Pd$_{6}$MgO$_{8}$ (#225) / r²SCAN (remark: the magnetic order is undecided) / maximum local magnetic moment: 0.13 μB / net magnetization: 0.07 T / magnitude of the spin polarisation P at the Fermi energy: 54 % / lowest energy among non-FM spin configurations, referenced to FM: 2 meV per magnetic atom
Al$_{2}$Te$_{2}$S (#9) / r2SCAN+rVV10 / enthalpy of formation: -0.74 eV atom⁻¹
Cu$_{8}$Ca$_{7}$BaN$_{8}$ (#119) / r²SCAN / calculated VBM–CBM gap: 0.26 eV
Co$_{8}$Mn$_{3}$ReGe$_{4}$ (#221) / r²SCAN / mass density: 9.76 g/cm³ / energy relative to the most stable decomposition products: 41 meV atom⁻¹ / cohesive energy (E$_{coh}$): 4.56 eV atom⁻¹ / total density of states (TDOS) at E$_{F}$: 0.35 per eV per atom
Ti$_{5}$Sc$_{2}$O$_{13}$ (#63), start: r²SCAN / G0W0@r2SCAN / G0W0-corrected r2SCAN minimum direct band gap: 4.56 eV / smallest vertical gap minus band gap by single-shot GW on r2SCAN orbitals: 0.22 eV
Be$_{2}$Zn$_{2}$TeSe$_{3}$ (#7) / r²SCAN / net spin moment: 0.00 μB/atom
(11$\bar{1}$)-oriented La$_{4}$SrO$_{7}$ surface (#12) / r²SCAN / E$_{surf}$: 0.85 J m-2
UCaO$_{4}$ (#227) / r²SCAN / calculated VBM–CBM gap: 0.21 eV
BeZn$_{2}$CdS$_{4}$ (#121), P replacing S / the study of a defect (r2SCAN+rVV10, against HSE06's band edges, with one trapped carrier's self-interaction removed) / defect formation energy E$_{f}$ (E$_{F}$ at midgap, most favorable chemical potentials): 0.85 eV
(010)-oriented BeMgSi$_{2}$N$_{4}$ surface (#7) / r²SCAN (remark: on (010), C next to Mg, H to N) / adsorption energy ΔE$_{ads}$ of CH$_{4}$ dissociated into neighboring fragments, calculated with r2SCAN: -0.60 eV
Ca12Ti11H2O33 (P1), gap: HSE06, wavelength: 589, thickness: 500 / r2SCAN+U with independent particles and HSE06's gap / spread in the absorption edge across light polarizations: 0.21 eV / optical absorption coefficient α at 589 nm: 0.00 per μm / theoretical maximum solar cell efficiency for a film 500 nm thick: 0.3 % / ion-clamped dielectric constant within the independent-particle approximation (IPA): 4.67 / reciprocal dispersive power: 18.6
Sn$_{3}$CoFe$_{2}$ (#65) / r²SCAN / mass density: 7.99 g/cm³ / energy relative to the most stable decomposition products: 167 meV atom⁻¹ / cohesive energy (E$_{coh}$): 3.89 eV atom⁻¹ / total density of states (TDOS) at E$_{F}$: 0.56 per eV per atom
WCrO$_{6}$ (#12) / r2SCAN+rVV10 / V/N: 13.0 A^3/atom
Ba$_{4}$Al$_{6}$O$_{14}$ (#36) / HSE06 / calculated VBM–CBM gap: 4.52 eV
Ga2S3 (I-42d) / DD-RSH-CAM with spin-orbit coupling / calculated DD-RSH-CAM minimum direct gap minus fundamental gap: 0.00 eV
Ta$_{11}$Li$_{7}$N$_{16}$ (#13) / r²SCAN / net spin moment: 0.00 μB/atom